First-principles data

1. amorphous InGaZnO4 (a-InGaZnO4), In atom (bonded to 5 O at 2.09 to 2.24 Å), undefected host, quenched structure no. 7: r2SCAN meta-GGA (remark: such values missed their lab check, which had only other elements; a learned potential made the glass) ¹¹⁵In quadrupolar coupling constant C_Q -156 MHz, asymmetry ηQ of the quadrupole coupling tensor 0.44